{"formula": "HfRh3", "sg": "#221", "case": "(100)-oriented surface, outermost layer HfRh, subsurface 2 Rh", "xc": "r²SCAN", "work function [eV]": 4.61}
{"formula": "Ti5Si4", "sg": "Pnma", "case": "(001) surface, ending in half a plane of Ti over 2 Si, Si, Si, 4 Ti, 4 Ti, Si, Si, 2 Si, 2 Ti and 2 Si", "xc": "r²SCAN", "work function [eV]": 4.17}
{"formula": "SrZrAs2", "sg": "R-3m", "case": "(10-11) surface, ending in Sr over As", "xc": "r²SCAN+rVV10", "work function [eV]": 2.23}
{"formula": "Y4Rh3Zn", "sg": "#47", "case": "(010)-oriented surface, outermost layer Y2Rh2, subsurface Y2RhZn", "xc": "r²SCAN", "work function [eV]": 3.19}
{"formula": "Sr6Mg23", "sg": "#225", "case": "(111)-oriented surface, outermost layer Mg, subsurface 3 Mg", "xc": "r²SCAN", "work function [eV]": 3.41}
{"formula": "HfCoP", "sg": "#62", "case": "(001)-oriented surface, outermost layer Co, subsurface P", "xc": "r²SCAN", "work function [eV]": 4.14}
{"formula": "CaAu3Ga", "sg": "Pa-3", "case": "(111) surface, ending in 3 Au over 3 Ga", "xc": "r²SCAN", "work function [eV]": 4.20}
{"formula": "SrZrP2", "sg": "#166", "case": "(10-14)-oriented surface, outermost layer P, subsurface SrZr", "xc": "r²SCAN", "work function [eV]": 3.80}
{"formula": "Co2As", "sg": "#38", "case": "(010)-oriented surface, outermost layer Co, subsurface As", "xc": "r²SCAN", "work function [eV]": 4.77}
{"formula": "AgMo6S8 Chevrel phase", "case": "(10-11)-oriented surface, outermost layer S, subsurface MoS", "xc": "r²SCAN", "work function [eV]": 5.27}
{"formula": "Ca2Pt4P3", "sg": "#119", "case": "(114)-oriented surface, outermost layer Pt, subsurface P", "xc": "r²SCAN", "work function [eV]": 4.17}
{"formula": "Sc3MgRu2", "sg": "#123", "case": "(001)-oriented surface, outermost layer Sc, subsurface Ru", "xc": "r²SCAN", "work function [eV]": 2.97}
{"formula": "Zr4GeSi", "sg": "P4/mcc", "case": "(001) surface, ending in half a plane of GeSi over 4 Zr", "xc": "r²SCAN", "work function [eV]": 4.27}
{"formula": "Sc4GeTe3", "sg": "#139", "case": "(101)-oriented surface, outermost layer ScTe, subsurface Te", "xc": "r²SCAN", "work function [eV]": 3.31}
{"formula": "HfNiPtCu", "sg": "I-4m2", "case": "(101) surface, ending in Cu over Pt", "xc": "r²SCAN", "work function [eV]": 4.61}
{"formula": "C14 HfAl2", "sg": "#194", "case": "(0001)-oriented surface, outermost layer 3 Al, subsurface Hf", "xc": "r²SCAN", "work function [eV]": 4.25}